With DFT-PBEsol, we obtain for Y₂NiZnC [P4/mmm, tetragonal] a volume per atom of 18 Å3/atom.
With DFT-r2SCAN, we obtain for SrMgPdGe₂ [I4̄m2, tetragonal] a ρ0 × λ (∥ c) of 21.05 10⁻¹⁶ Ω m².